Computed values

With BEEF-vdW, we obtain for tetragonal TiW3CN3 (P4mm) (remark: doubtful: it includes the strain energy of another functional's geometry) a formation energy of -0.28 eV/atom.

With r2SCAN-L, we obtain for CdPtAl5 (P4/mmm) a formation energy of -0.22 eV/atom.

Calculations on Mg4AgCu (I422) with TM yield a formation energy of -0.05 eV/atom.

Calculations on tetragonal Cu2AuAg5 (I4/mmm) with rev-vdW-DF2 (remark: doubtful: it includes the strain energy of another functional's geometry) yield a formation energy of 0.03 eV/atom.

Calculations on hexagonal Ir2Ti3Si3 (P-62m) with r²SCAN yield a formation energy of -0.78 eV/atom.

With rVV10, we obtain for rhombohedral Y3Ge2 (R-3m) a formation energy of -0.47 eV/atom.

Calculations on orthorhombic AuCuRb2C4 (Pmmm) with MS2 yield a formation energy of 0.35 eV/atom.

With AM05, we obtain for rhombohedral ordered MgS0.25Se0.25Te0.5 (R3m) (remark: doubtful: it includes the strain energy of another functional's geometry) a formation energy of -0.99 eV/atom.

Calculations on monoclinic ZnCdCaO3 (P21/m) with HSE yield a formation energy of -1.81 eV/atom.

Calculations on AgAlSe2 (P42/m) with vdW-DF3-opt1 yield a formation energy of -0.51 eV/atom.

With GGA-PBEsol, we obtain for monoclinic Au3CaSr2Si6 (C2/m) a formation energy of -0.39 eV/atom.

Calculations on Cd3STeSe (Cm) with r²SCAN yield a formation energy of -0.69 eV/atom.